First-principles data

Task: estimate the PET-OMAD-S+D3(BJ) (machine-learned potential) result for TiGe3O8 (C2/m) (+2% biaxial strain in the (010) plane, other dimensions held).
Answer: strain energy 10.69 meV/atom and average in-plane normal stress (+ tensile, − compressive) 8.428 GPa

Q: What does SevenNet-0 (machine-learned potential) give for In2GeSiO7 (Cm) (+2.4% biaxial strain in the (001) plane)?
A: The strain energy is 7.367 meV/atom and the average in-plane normal stress (+ tensile, − compressive) is 3.777 GPa.

Task: estimate the PET-OMAD-S (machine-learned potential) result for monoclinic Ge7 Si1 (#8) ((010)-plane biaxial strain: -1%).
Answer: strain energy 2.072 meV/atom and average in-plane normal stress (+ tensile, − compressive) -1.477 GPa

Task: estimate the PBE result for YSc2InN4 (I-4m2) (+2% biaxial strain in the (001) plane, other dimensions held).
Answer: strain energy 11.73 meV/atom and average in-plane normal stress (+ tensile, − compressive) 7.176 GPa